Task: estimate the r2SCAN on r2SCAN+rVV10 geometries result for a C atom (bonded to 3 H and C; C-C 1.53 Å; one of 3 alike) of intact adsorbed Hf(NEtMe)4 on F-covered α-cristobalite SiO₂(101) (F coverage = 4.9 nm⁻²) (coverage = 0.61/nm2).
Answer: Bader charge of C (ground state) 0.03 e, Bader charge of C (with the core hole, counting its charge) -1.10 e, adsorbate's gain of Bader electrons with the core hole (which overstates the charge transfer) 0.06 and range of the initial-state C 1s shifts over the like atoms (highest less lowest) 0.11 eV

Q: What does r2SCAN give for H at an interstitial site of a-InGaSnZnO (In:Ga:Sn:Zn = 2:1:1:2) (-1 charge, hydroxyl H on an O linked to Sn at 2.21 Å and In at 2.31, 2.41 Å, next O at 2.2 Å from H) (remark: a learned potential made the glass; this method's wavenumbers just missed their lab check)?
A: The harmonic O-H stretch wavenumber is 3509 cm-1.

Task: estimate the r2SCAN+rVV10 result for the reaction Si-O + HBr → Si-Br + H-O of one molecule with one Si-O bond in amorphous-phase Si₄O₅N₂ (site selected as typical, Si–O distance 1.64 Å, first shell of 3 O and 1 N for the attacked Si and 2 Si for the leaving O, Si–O–Si = 117°) (remark: this method missed its lab check on reaction energies; a learned potential made the glass).
Answer: reaction energy (from the free gas and the empty glass, negative if favourable) 1.90 eV

Q: What does DD-r2SCAN give for a defect pair of F at an interstitial site and a Bi substitutional in diamond cubic Si in Fd3̄m (net spin moment: 0 μB for charge +2, 1 μB for charge +1) (remark: one charge is never the lowest (negative U); the pair isn't bound at some charges; from an extrapolated curve; such values missed their lab check)?
A: The relaxation energy (charge +1, from the geometry of charge +2) is 0.09 eV and the Huang Rhys factor (charge +1, from the geometry of charge +2) is 6.3.

Q: What does r2SCAN give for Mn-on-Si substitution at the tetragonal-MoSi₂(110)/3C-SiC(111) coincidence interface, Si-terminated on the SiC side (solute occupying the most compressed Si site, one per 0.71 nm², surface cells matched 4:9, rotated by 0.1°, SiC strained -2% and -2.3%) (remark: not checked against measurements; an idealized interface, with no sites tried inside the SiC)?
A: The segregation energy from a substitutional site in bulk MoSi2 (negative if bound) is 0.43 eV.

Q: What does ωB97M-V/C-PCM//B3LYP-D4 give for Si(CH₃)₃–NHSiH₃ + H2O (aqueous Si–N cleavage assisted by NH₃, SiCN cluster model) (extra explicit waters: 3, etchant: 1 M, mechanism: associative) (remark: this method missed its lab check; in ωB97M-V/SMD it lies below a neighboring minimum, so is no barrier from that side)?
A: The Gibbs energy of the second transition state relative to the separated reactants (Si-N breaks and H transfer, 25 °C) is 113.2 kJ/mol.

Task: estimate the HSE06-D3//r2SCAN+rVV10 result for MoF₆ on the unhydroxylated clean wz-ZnO(101̄0) surface (coverage 0.75 per nm², reacted: split into MoOF5 (with O from the surface, on Zn) and F (on Zn), 1 Mo-F bond opened) (remark: not checked against measurements; other products may be lower).
Answer: reactive adsorption energy from the gas (negative if exothermic) -3.17 eV

Task: estimate the ωB97M-V/SMD//B3LYP-D4 with no outer waters result for [Hf(C₆H₅O₃)(OH)₃(H₂O)] in aqueous solution (distorted octahedral, singlet, ligand bound by 1 carbonyl O and 1 phenolic O; ligand, in any protonation state: maltolate).
Answer: Wiberg bond order from Hf to the ligand's phenolic O 0.53, Wiberg bond order from Hf to the ligand's carbonyl O 0.38, lowest Wiberg bond order from Hf to hydroxide 0.80, highest Wiberg bond order from Hf to hydroxide 0.84 and Wiberg bond order from Hf to water 0.28

Task: estimate the binary-encounter-Bethe (BEB) theory on G0W0 levels//ωB97X-D3(BJ) result for gaseous Sc(SH)2 (name: bis(sulfanyl)scandium) (remark: not checked against measurements).
Answer: peak total electron-impact ionization cross section 13.5 Å² and electron energy at the peak of the ionization cross section 58 eV

Q: What does HSE06 give for a P vacancy near the interface of HfO2 on In-terminated InP(001) (4.9 Å into the InP from interface 2, the lower cation-terminated (001) face of InP against HfO2, at a site bonded to 4 In) (remark: one site in one model; a metastable level; this method missed its lab check)?
A: The vertical level above valence band of InP (charge +1 to 0) is 1.51 eV, the relaxation energy after the vertical transition (charge +1 to 0) is 0.45 eV, the vertical level above valence band of InP (charge 0 to +1) is 0.50 eV, the relaxation energy after the vertical transition (charge 0 to +1) is 0.55 eV and the mass-weighted displacement ΔQ between the charge states (+1/0) is 8.5 amu^½ Å.

Q: What does HSE06 + one-dimensional multiphonon theory give for B on Si's site in HfSiO4 in I41/amd (net spin 2 μB at charge +1 and 1 μB at charge 0) (remark: the same atoms are lower as another defect; from an extrapolated curve; such values missed their lab check badly, and real capture can be far faster)?
A: The direct multiphonon capture cross-section at 300 K (hole capture at charge 0) is 4.4e-15 cm², the direct multiphonon capture cross-section at 150 K (hole capture at charge 0) is 4.5e-15 cm², the direct multiphonon capture cross-section at 450 K (hole capture at charge 0) is 4.4e-15 cm², the direct multiphonon capture coefficient at 300 K (hole capture at charge 0) is 2.7e-08 cm³/s and the activation energy of the capture cross-section near 300 K (hole capture at charge 0) is 0.00 eV.

Task: estimate the DD-r2SCAN result for a defect pair of an O vacancy and O-site S in monoclinic HfO₂ in P2₁/c (3-fold Hf-coordinated O site (mean distance 2.08 Å) and 3-fold Hf-coordinated O site (mean distance 2.08 Å), total magnetic moment 1 μB for q = +3 and 0 μB for q = +2, metastable configuration for q = +3) (remark: it has rearranged away from the named sites; one charge is never the lowest (negative U); such values missed their lab check).
Answer: vertical emission energy if radiative (electron capture at charge +3) 4.16 eV and vertical photoionization energy (electron release from charge +2) 6.48 eV

Task: estimate the r2SCAN result for a defect pair of an Y vacancy and Cl at an interstitial site in Al₃Y in P6₃/mmc (remark: another form may be the real one).
Answer: relaxation volume (288-site supercell) 4.4 Å³, distance from the defect atom to the nearest Al atom 2.40 Å, distance from the Cl defect atom to the center of the vacant site 1.62 Å and Bader charge of the Cl defect atom -1.12 e

Task: estimate the r2SCAN molecular dynamics result for the recoil ejection of I from the surface of initially bare Cu(111), then modified (added I: 6.1 per nm²) (kick along the outward normal to the I atom, which has 3 I-Cu bonds to the surface and is outermost, 0.66 nm² cell at 0 K, one trajectory after a recoil of 3.1 eV) (remark: may be off, as the trajectory didn't conserve energy well).
Answer: magnetic moment within the I's atomic spheres (at 24.77 fs) 0.00 μB, magnetic moment within the I's atomic spheres (at 53.92 fs) 0.00 μB, magnetic moment within the I's atomic spheres (at 88.52 fs) 0.00 μB, magnetic moment within the I's atomic spheres (at 124.4 fs) 0.00 μB, magnetic moment within the I's atomic spheres (at 178.2 fs) 0.00 μB and magnetic moment within the I's atomic spheres (at 237.99 fs) 0.00 μB

Q: What does PBEsol on r2SCAN geometries give for N-site Fe in Ti₂CN in I4₁/amd (ordered alloy) (remark: not checked against measurements)?
A: The solution energy (against bulk Fe and N2) is 6.68 eV.

Task: estimate the DD-r2SCAN result for a defect pair of Zr-site Nb and Zr-site La in monoclinic ZrO₂ in P2₁/c (most stable geometry for each charge state) (remark: its two charges lie on unlike sites or axes; not checked against measurements).
Answer: transition level above valence band (0/-1) 4.35 eV, pressure coefficient of the transition level's height above the valence band (0/-1) 12 meV/GPa and pressure coefficient of the transition level's depth below the conduction band (0/-1) -10 meV/GPa

Q: What does HSE06 give for Al-site Ru in sapphire (Al₂O₃) (charge 0, spin 1/2, about C3 symmetry, nucleus: Al with 6 O at 1.85 to 1.97 Å, 2.81 Å from the atom with the most spin, mean of 3 alike)?
A: The quadrupole coupling eQVzz/h of ²⁷Al is -1.65 MHz, the field-gradient asymmetry η is 0.60 and the net spin on the atom (in its Voronoi cell) is 0.001 electrons.

Task: estimate the PBEsol ΔSCF on r2SCAN+rVV10 geometries result for an N atom (in C12H30N4W; bonded to C and W, and to Ta of the surface; one of 2 alike) of reacted W(NtBu)2(NMe2)2 (split into C10H24N3W (on N and Ta) and C2H6N (on Ta)) on bare cubic TaN(100), distorted (coverage 0.65 per nm²) (remark: its lab check passed, but had no case like this; the thin slab distorts; the surface is metastable, as it has a lower form; the slab is probably too thin, so it may be 0.4 eV off; other products may be lower).
Answer: core-level N 1s binding energy (from the Fermi level, calibrated to one measured line) 397.83 eV and core-level N 1s binding-energy shift (relative to the substrate's own line) -0.81 eV

Task: estimate the BEEF-vdW on rescaled rev-vdW-DF2 geometries result for a layer of atomic F on the Si-terminated tetragonal MoSi2(112) surface (9.7 × 10¹⁴ F atoms/cm²) (remark: the same calculation in rev-vdW-DF2 missed its lab check on pure metals).
Answer: mean adsorption energy per F atom (F taken from gaseous HF minus ½ H2, negative if exothermic) -1.16 eV

Q: What does PBEsol on r2SCAN geometries give for the recoil ejection of Pd from the surface of adsorbate-free Pd(111) (0 K, 0.79 nm² cell, outermost Pd kicked outward along the normal, 9 Pd-Pd bonds to the surface) (remark: the same calculation in r2SCAN missed its lab check on differences between elements' cohesive energies)?
A: The frozen-atom removal energy (to take neutral Pd far away with every atom frozen) is 5.69 eV.

Task: estimate the HSE06 on r2SCAN geometries result for an In atom (bonded to 6 O; 3.43 Å from the defect) at an O vacancy (charge +2; the missing O was bonded to 3 In; nearest metals In at 2.2 Å, In at 2.3 Å, In at 2.5 Å, In at 3.4 Å and In at 3.4 Å) in amorphous In-Ga-O with In:Ga = 2:1 (remark: such values missed their lab check, which had only other elements; a learned potential made the glass).
Answer: quadrupole coupling C_Q of ¹¹⁵In -246 MHz

Q: What does PBE0-D3(BJ) on r2SCAN+rVV10 geometries give for the reaction Si-O + H2 → Si-H + H-O of one molecule with one Si-O bond in amorphous-phase Hf₂Si₂O₅N₂ (bond length 1.61 Å, one bond selected for a low transition-state energy, attacked Si (CN: 3 O, 1 N), leaving O (CN: 1 Si, 1 Hf) at 97° to the Si–O bond) (remark: the same calculation in r2SCAN+rVV10 missed its lab check on reaction energies; a learned potential made the glass; other bonds change too; the search is unsure in glasses with a metal; the attacked bond doesn't fully break)?
A: The reaction energy (from the free gas and the empty glass, negative if favourable) is 0.91 eV.

Q: What does PBEsol on r2SCAN+rVV10 geometries give for an isolated slab with 6 metal-atom layers built from bulk ferroelectric Pca21 ZrO₂ in the (001) orientation (polar axis along c, 1×2 supercell (53 Å²) with 2 OH⁻ adsorbed on the positive surface and 2 H⁺ on the negative, 1 Sn substituting for Zr in the positive surface's outermost cation layer) (remark: not checked against measurements)?
A: The solution energy (taking up rutile SnO2 and giving off monoclinic ZrO2) is -0.111 eV per Sn.

Q: What does LAK on r2SCAN geometries give for an O atom (bonded to 1 In, 1 Ga and 1 Zn; 3.14 Å from the defect) at an O vacancy with one H 2.4 Å away (charge -1; as H on metal; the missing O was bonded to 2 In, 1 Ga and 1 Zn; the metals nearest to the vacant site are In at 1.7 Å, Ga at 1.9 Å, Zn at 2.3 Å, In at 2.6 Å and Zn at 3.4 Å) in amorphous In-Ga-Zn oxide (In:Ga:Zn = 1:3:6) (remark: such values missed their lab check; a learned potential made the glass; it may ionize in a larger cell; metals trap two of the electrons, and in HSE06 such forms are almost never as stable as charge +1)?
A: The quadrupole coupling C_Q of ¹⁷O is 5.78 MHz.

Task: estimate the HSE06 result for an O atom (bonded to 2 Si at 1.61 to 1.65 Å with an angle of 162°; 4.6 Å from the defect's centre; 0.6 Å into the amorphous SiO2 from the interface) at a Si vacancy with added H (charge +1; 3.1 Å into the Si from the interface) in a stack of (001)Si/SiO₂ structure (model no. 3) (remark: one small model of the interface; atoms move off their sites).
Answer: intrinsic-atomic-orbital (IAO) charge of O (ground state) -0.89 e

Task: estimate the r2SCAN result for InGaZnO₄ (space group R3m) doped with 1.4×10²¹ cm⁻³ Pb on 11.1% of the Ga sites (Ga and Zn separated into different layers, periodic neutral dopants, undoped r2SCAN lattice parameters, site sym. m) (remark: not checked against measurements).
Answer: magnetic moment per dopant 0.93 μB

Q: What does r2SCAN+rVV10 give for an m-Hf₀.₅Zr₀.₅O₂ (011) slab in vacuum (P21/c, 8 cation layers) (ordering: alternating Hf/Zr planes, surface substitution: O → 2 F, substitutions per face per cell: 3, cell area: 38 Å²) (remark: not checked against measurements)?
A: The mean cation Bader charge in cation layer 1 (counted from the surface, mean of both faces) is 2.74 e, the mean cation Bader charge in cation layer 2 (counted from the surface, mean of both faces) is 2.70 e, the mean cation Bader charge in cation layer 3 (counted from the surface, mean of both faces) is 2.67 e and the mean cation Bader charge in cation layer 4 (counted from the surface, mean of both faces) is 2.66 e.

Task: estimate the PBEsol on HSE06 geometries result for a defect pair of O-site N and O-site N in hexagonal GeO₂ (charge +1, spin 1/2, about C1 symmetry, nucleus: Ge with 3 O at 1.71 to 1.74 Å and 1 N at 1.92 Å, 2.72 Å from the atom with the most spin) (remark: the isotropic part lacks core polarization).
Answer: isotropic ⁷³Ge hyperfine coupling a 5.84 MHz and axial ⁷³Ge hyperfine coupling b (A∥ = a + 2b) 0.32 MHz

Task: estimate the r2SCAN on HSE06 geometries result for Ru on Ti's site in rutile TiO2 in P42/mnm (charge +1, spin 3/2, about D2h symmetry, nucleus: Ti with 6 O at 1.90 to 2.00 Å, 3.01 Å from the atom with the most spin, mean of 2 alike) (remark: not checked against measurements).
Answer: quadrupole coupling eQVzz/h of ⁴⁷Ti -15.6 MHz

Q: What does rev-vdW-DF2 give for monolayer SnSe2 on a polar monolayer of CuBiP2Se6 (√3×√3 on 1×1 cells, rotated by 30°, the polar layer strained to fit, the polar layer's dipole away from SnSe2, which lies on its side without the Cu) (remark: not checked against measurements)?
A: The computed band gap is 0.8 eV.

Q: What does HSE06 on r2SCAN geometries give for substitutionally Se-doped InAlP₂ (P-4m2, 3.12% of P sites, 6.8×10²⁰ cm⁻³) (neutral dopants arranged periodically in an ordered alloy, fixed undoped r2SCAN cell, without spin-orbit interaction) (remark: this method missed its lab check)?
A: The optical effective mass along c (undoped host with as many electrons in rigid bands) is 0.353 m_e and the optical effective mass perpendicular to c (undoped host with as many electrons in rigid bands) is 0.482 m_e.

Q: What does r2SCAN give for an O atom (bonded to 2 In and 2 Zn; 2.75 Å from the defect) at an O vacancy with one H 3.7 Å away (charge -1; as H on metal; the missing O was bonded to 4 Zn; the metals nearest to the vacant site are Zn at 1.3 Å, Zn at 1.7 Å, Zn at 1.7 Å, Zn at 2.8 Å and In at 3.3 Å) in amorphous In-Zn-O with In:Zn = 1:3 (remark: such values missed their lab check; a learned potential made the glass; it may ionize in a larger cell; metals trap two of the electrons, and in HSE06 such forms are almost never as stable as charge +1; includes a lasting rearrangement of the glass)?
A: The quadrupole coupling C_Q of ¹⁷O is -1.87 MHz and the field-gradient asymmetry η is 0.57.